{"compound": "MgInO2", "space_group": "R-3m", "system": "(11-23) surface", "method": "r²SCAN+U", "remark": "perhaps lowered by a distortion", "E_surf [J/m^2]": 0.10}
{"compound": "AgNiF₃", "space_group": "Cmcm", "method": "r2SCAN meta-GGA", "max. atomic moment [μB]": 1.70, "magnetisation μ0M [T]": 0.00, "E(lowest non-FM order) − E(FM) [meV per magnetic atom]": -20}